When Co4Al3Ni3 in No. 156 is calculated with r2SCAN, the D_calc is 6.980 g/cm^3, the avg. NN distance rNN is 2.443 angstrom, the lattice parameter a is 2.606 angstrom, the c-axis lattice parameter is 19.94 angstrom and the ⟨dNN⟩ (Al site, 12-fold coordination) is 2.594 angstrom.

We ran rMS-RPBEl on LaIr2GeSi in No. 107 and found that its D(E) averaged from about 0.2 eV below to about 0.2 eV above EF is 0.353 states/eV per atom.

When In2Ga2BAs5 in R3m (-3% biaxial strain in the (0001) plane) is calculated with r2SCAN, the strain along the (0001) plane normal is 1.450 %.

We ran r2SCAN on Hg3CdS2Se2 in No. 35 and found that its atomic volume is 27.7 Å³/atom.

We ran r2SCAN+D3(BJ) on SnPt4S3Se7 in P3m1 (-2.25% biaxial strain in the (0001) plane) and found that its calculated min. direct gap is 0.881 eV.

When BaPbTiNbO6 in No. 139 is calculated with HSE06, the D(E) averaged from about 0.4 eV below to about 0.4 eV above EF is 0.186 states/eV per atom.

We ran rev-vdW-DF2 on PtNO2F6 in No. 65 (+1.6% strain along the [010] axis, no transverse cell relaxation) and found that its net magnetic moment μ is 0.10 μB per atom.

We ran PBEsol on NbCo3 in No. 139 (6 GPa) and found that its D(E) averaged from about 0.2 eV below to about 0.2 eV above EF is 1.124 states/eV per atom, its Fermi velocity averaged over the Fermi surface is 2.412 10⁵ m/s, its spin polarization near the Fermi level is -17.85 %, its largest on-site spin moment is 0.805 μB, its magnetocrystalline anisotropy energy (MAE, easy axis positive) is 0.034 meV/atom and its MAE density (easy axis if positive) is 0.476 MJ/m³.

We ran TASK on CdClI in No. 11 (+1.2% uniaxial deformation along [001]) and found that its calculated band gap is 3.95 eV.

We ran LDA on Ni2BrCl3 in No. 1 (P1 atomic arrangement with 36% mixed pairs) (remark: doubtful: it includes the strain energy of another functional's geometry) and found that its energy measured from that of the P1 ordering with an unlike-pair fraction of 50% is 0.494 meV/atom.

We ran MACE-MPA-0 (machine-learned potential) on Zn2GeSnAs4 in No. 121 (remark: without LO-TO splitting) and found that its highest optical phonon frequency at Γ is 246 cm-1.

We ran PBEsol on FeNi6Cu in No. 123 and found that its second-order elastic constant C44 is 144.4 GPa, its Poisson's ratio (Voigt–Reuss–Hill average) is 0.298, its longitudinal sound speed in the polycrystalline material is 6.211 km/s, its polycrystalline transverse sound velocity is 3.329 km/s and its θD from elastic constants is 504.3 K.

When CsK3S2 in No. 69 is calculated with PBEsol, the E_f is -1.06 eV atom⁻¹.

When Cu2ZnSnSe2Te2 in No. 5 is calculated with PET-MAD-S 1.6 (machine-learned potential) (remark: without LO-TO splitting), the highest optical phonon frequency at Γ is 208 cm-1.

When ZnAl2O4 spinel in No. 227 (+1% uniaxial deformation along [110]) is calculated with rigid-ion Morse (force field), the elastic strain energy is 0.688 meV/atom and the uniaxial stress (tension positive) is 2.343 GPa.

When L12 PtNi3 in No. 221 (spins antiparallel between neighbouring (111) planes) is calculated with vdW-DF-cx (remark: doubtful: it includes the strain energy of another functional's geometry), the total energy minus that of the run with ferromagnetic starting moments is 25.05 meV per Ni atom.

We ran r2SCAN on YRuPt in Imma and found that its E_f is -0.79 eV atom⁻¹.

We ran LDA on Hf3Zr3CoBi2 in No. 189 and found that its E_f is -0.40 eV atom⁻¹.

We ran TASK on Rb3K2LiAs2 in R-3m (remark: doubtful) and found that its directionally averaged hole effective mass (harmonic mean) is 2.493 m_e.

When WSnSSe2Te in No. 156 is calculated with SevenNet-l3i5 (machine-learned potential) (remark: doubtful: it includes the strain energy of another functional's geometry), the E_f is -0.18 eV atom⁻¹.

When Mg4STe3 in P3m1 is calculated with PET-OMat-S (machine-learned potential), the bulk modulus is 37 GPa.

When Li3AgI4 in Amm2 is calculated with vdW-DF3-opt1, the directionally averaged hole effective mass (harmonic mean) is 0.828 m_e.

When NaBaZnBi in No. 216 is calculated with HSE06, the atomic volume is 32.9 Å³/atom.

When Sr2Fe4GeP3 in Amm2 (+0.75% shear strain between [100] and [010]) is calculated with r2SCAN, the avg. NN distance rNN is 2.387 angstrom, the shortest Ge nearest-neighbour distance is 2.308 angstrom and the longest center-to-vertex distance in the Ge coordination polyhedron is 2.314 angstrom.

We ran r2SCAN on Ba3C in No. 67 (same cell size and shape as Ba3O) and found that its D(E) averaged from about 0.2 eV below to about 0.2 eV above EF is 1.073 states/eV per atom.

We ran AM05 on K2CuAgHf2S6 in Amm2 (remark: doubtful: it includes the strain energy of another functional's geometry) and found that its E_f is -1.23 eV atom⁻¹.

We ran mBEEF on Ti2TaAl in No. 123 and found that its D(E) averaged from about 0.2 eV below to about 0.2 eV above EF is 0.976 states/eV per atom and its Fermi velocity averaged over the Fermi surface is 3.612 10⁵ m/s.

When Ti2VMo2 in R-3m is calculated with r2SCAN, the lattice parameter a is 4.425 angstrom, the c-axis lattice parameter is 13.61 angstrom, the D_calc is 7.306 g/cm^3, the avg. NN distance rNN is 2.649 angstrom, the shortest V nearest-neighbour distance is 2.733 angstrom and the longest center-to-vertex distance in the V coordination polyhedron is 3.074 angstrom.

We ran SevenNet-l3i5 (machine-learned potential) on HfV2CrC4 in No. 160 and found that its shear modulus (VRH average) is 133.7 GPa, its Hill Young's modulus EH is 349.5 GPa, its second-order elastic constant C11 is 471.8 GPa, its second-order elastic constant C12 is 208.8 GPa, its second-order elastic constant C13 is 233.6 GPa and its second-order elastic constant C33 is 421.1 GPa.

We ran rVV10 on C8H18P2O4 in No. 12 and found that its atomic volume is 9.9 Å³/atom.

We ran AM05 on LiCu3ZrTe4 in No. 215 (under +3.6% shear between [001] and [110]) and found that its elastic strain energy is 1.505 meV/atom and its τ is 0.554 GPa.

When Mn4Pd3Ni in I4/mmm is calculated with rVV10, the net magnetic moment μ is 2.20 μB per atom.